DFT results

Formula	Space group	System	Theory	Result
MgAl2O4 spinel	Fd-3m, #227	Zn_Al	HSE06	distance from the Zn atom to its nearest neighbour, O (charge +1) 1.99 Å; displacement of the Zn atom from the lattice site (charge +1) 0.00 Å; distance from the Zn atom to its nearest neighbour, O (charge 0) 2.00 Å; displacement of the Zn atom from the lattice site (charge 0) 0.00 Å
rhombohedral perovskite LaAlO3	-	Zn_i	HSE06	distance from the Zn atom to its nearest neighbour, O (charge +2) 1.92 Å; distance from the Zn atom to its nearest neighbour, O (charge +1) 1.97 Å; distance from the Zn atom to its nearest neighbour, O (charge 0) 2.02 Å; distance from the Zn atom to its nearest neighbour, O (charge -1) 2.15 Å